Simulation summary

With PBEsol on HSE06 geometries, we obtain for a B_Si-Cr_i pair in diamond cubic silicon in Fd-3m, #227 (charge +1, spin 2, about Cs symmetry, nucleus: Si with 4 Si at 2.35 to 2.36 Å, 4.81 Å from the atom with the most spin, mean of 3 alike) (remark: the isotropic part lacks core polarization) a ²⁹Si Fermi contact term of -5.53 MHz and an anisotropic part b of the silicon-29 hyperfine interaction (where A∥ = a + 2b) of -0.87 MHz.

With r2SCAN on HSE06 geometries, we obtain for a P_Si-Va_C pair in 4H-silicon carbide (4H polytype, charge +2, spin 1/2, on the quasi-cubic site of C and the quasi-cubic site of Si, about C3v symmetry, nucleus: Si with 4 C at 1.87 to 1.88 Å, 5.16 Å from the atom with the most spin) (remark: the isotropic part lacks core polarization) a ²⁹Si Fermi contact term of -36.0 MHz and an anisotropic part b of the silicon-29 hyperfine interaction (where A∥ = a + 2b) of -0.48 MHz.